Sc2STeSe (space group P2/m, no. 10) was studied in HSE06 hybrid DFT, where its calculated Eg^dir equals 0.922 eV.

Hf2BiNaO6 (space group R3, no. 146) (under uniaxial strain of +3% in the [11-20] direction) was studied in HSE06 hybrid DFT, where its calculated Eg^dir equals 4.495 eV.